Simulation summary

formula & space group & case & functional & remark & work function [eV] & measured \\
\hline
(010)-oriented GeSi3C3Sn surface & #8 & 10.3 Å slab & PBE & - & 4.90 & - \\
(100)-oriented ordered Sc0.8In0.2N surface & #12 & 18.4 Å slab & PBEsol & - & 3.42 & - \\
(100)-oriented rutile VO2 surface & - & 4.6 Å slab & PBEsol & doubtful & 5.34 & VO2 (P21/c): work function 4.81 eV \\
(110)-oriented CrCo surface & #123 & 6.9 Å slab & PBE & doubtful & 4.68 & - \\
Ti3MoN2 & Imm2 & (010) surface, 8.3 Å film & optB88-vdW & - & 3.66 & - \\
TiAl & - & (110) film, about 10 Å thick ({100} on the underlying cubic axes) & PBE & - & 4.04 & - \\
L12 ZrIr3 & Pm-3m & (111) surface, 6.9 Å film & PBEsol & - & 5.13 & - \\
(111)-oriented cubic YSn3 surface & - & 10.7 Å slab & PBEsol & - & 3.91 & - \\
(010)-oriented Ti2HfCN2 surface & #44 & 8.7 Å slab & PBEsol & - & 3.07 & - \\
(001)-oriented GaAl2As3 surface & #71 & 22.4 Å slab & r2SCAN & - & 4.79 & - \\
(11-20)-oriented PtSeTe surface & #156 & 5.9 Å slab & PBE & - & 5.08 & - \\
β-Nb2N & P-31m & (10-10) surface, 18.2 Å film & revPBE & - & 3.22 & - \\
Ni2HgSi & - & (110) thin film, ~8 Å thick, indexed on the ordered crystal's axes, outermost Hg replaced by Mg & PBE & - & 4.15 & - \\
GeS2 & - & In incorporated on the Ge sublattice in a sheet, x_In = 25% & LAK & - & 6.53 & - \\
(0001)-oriented VAlO3 surface & #148 & 13.6 Å slab & PBE & - & 3.09 & - \\
(111)-oriented CuAl3 surface & #221 & 4.5 Å slab & PBEsol & - & 4.33 & - \\
(11-20)-oriented VSnH surface & #187 & 8.1 Å slab & revPBE & - & 3.73 & - \\
(110)-oriented TiMoN surface & #109 & 7.4 Å slab & PBE & - & 3.03 & - \\
(110)-oriented bcc W surface & - & 8.9 Å slab & PW91 & - & 4.92 & work function 5.1 eV (single crystal, (110) face, relative to W foil reference taken as 4.55 eV) \\
TaP & P-6m2 & (11-20) surface, 6.6 Å film & r2SCAN & - & 4.16 & - \\
(110)-oriented MoN surface & #139 & 8.0 Å slab & PBE & - & 3.72 & MoN (phase not stated): work function 5.33 eV (capacitor top electrode material) \\
FeCoB2 & P21/m & (010) surface, 4.5 Å film & PBE & - & 5.08 & - \\
SnGe & Pmma & (001) surface, 18.8 Å film, hydrogen-capped & RPBE & - & 4.51 & - \\
(110)-oriented ordered Zr0.5Ti0.5GeSi surface & #22 & 11.0 Å slab & r2SCAN & - & 3.92 & - \\